Q: What does r2SCAN give for CuNbO3 [C2/m]?
A: The m*_DOS,e is 8.25 m0, the valence-band DOS effective mass is 17.44 m0, the closest approach in energy of the next band to the lowest conduction band in the vicinity of the CBM is 0.42 eV, the smallest principal value of the conduction-band effective mass tensor is 1.51 m0, the electron effective mass in the heaviest direction is 49.73 m0 and the splitting between the spin-up and spin-down conduction band minima is 0.00 eV.

Task: estimate the r2SCAN result for the (11-20) surface plane of ordered HgTe₀.₂S₀.₈ [#156] (remark: on (11−20), next to Hg and S).
Answer: r2SCAN E_act for surface dissociation of H₂ (gas-phase initial state) 1.011 eV, energy of dissociatively adsorbed H₂ with adjacent fragments, using the r²SCAN functional 0.52 eV and DFT-r2SCAN transition-state energy for bond cleavage in H₂ 1.01 eV

Q: What does HSE06 give for Ba₁₅CdHf₄Ti₁₂O₄₈ [#8]?
A: The computed band-gap energy is 4.09 eV.

Q: What does r2SCAN give for a dilute Ga solute in Mn2FeGe5 [P-4n2]?
A: The enthalpy of dissolution per Ga atom is -0.29 eV, the Ga dissolution enthalpy under solute-saturated conditions is -0.15 eV, the Ga impurity relaxation volume Ω_rel is 1.8 Å³ and the solution enthalpy difference (at saturation minus from the element) is 0.15 eV.

Q: What does r2SCAN+U give for MnTi7Si8O28 [P1]?
A: The volume per atom is 11.1 Å^3/atom.

Task: estimate the r2SCAN+rVV10 result for Ca₃Cu₁₁ [#71].
Answer: density ρ 6.03 g/cc, E_hull (compound itself excluded from the hull) 66 meV atom⁻¹, atomization energy per atom 3.75 eV per atom and electronic DOS g(EF) 0.36 per eV per atom

Q: What does HSE06 give for SrTa2O6 [Pnma]?
A: The formation energy is -3.13 eV per atom.

Q: What does HSE06, as a correction to r2SCAN+rVV10 give for the (10-14) surface plane of LaGaTe₂ [#166]?
A: The ionisation potential at the HSE06 level is 3.92 eV and the depth of the HSE06 conduction band minimum below the vacuum level is 3.13 eV.

Q: What does the study of doping limits (r2SCAN, against HSE06's band edges) give for luzonite Cu₃AsS₄?
A: The n-type doping limit (E_CBM − EF) is 0.139 eV and the Fermi-level limit for hole doping, measured upward from the top of the valence band is -1.17 eV.

Q: What does HSE06 without dispersion (on r2SCAN+D4's structures) give for Nb₃Se₂ [#139] (scheme: MBD-FI, parts: layers)?
A: The exfoliation energy (HSE06, no vdW correction) is 1.6 meV Å⁻².

Q: What does r2SCAN give for Sc₄NiIr₃ [#139]?
A: The bulk elastic modulus is 161 GPa.

Q: What does HSE06 give for ordered Sn₀.₅Ge₀.₅Te [#6]?
A: The computed minimum direct band gap is 0.25 eV.

Task: estimate the RPBE result for the (001) surface of Ti5Mn4Ag [P4/mmm].
Answer: adsorption energy of atomic nitrogen at the GGA-RPBE level -2.81 eV

Task: estimate the the study of a defect in HSE06 (with r2SCAN+rVV10's lattice and size correction) result for substitutional Te on the Ge site in Ge₃F₈ [#14].
Answer: HSE06 donor ionization energy 4.53 eV and deepest defect energy level above the VBM or below the CBM, whichever is closer (DFT-HSE06) 1.40 eV

Q: What does HSE06 give for Ag₂CuPS₄ [#31]?
A: The computed minimum direct band gap is 2.22 eV, the density ρ is 4.48 g/cc and the E_hull (compound itself excluded from the hull) is 20 meV atom⁻¹.

Task: estimate the r2SCAN result for BaAl₅ [#191].
Answer: shear modulus 35 GPa and Young's modulus 86 GPa